luzonite-type AlGa3As4, point defect Au_Al, ordered phase of the alloy by DFT (r2SCAN) (remark: this charge state isn't settled) -> shortest Au–As bond length, q = 0 2.50 Å, Au dopant offset from the lattice site at q = 0 0.02 Å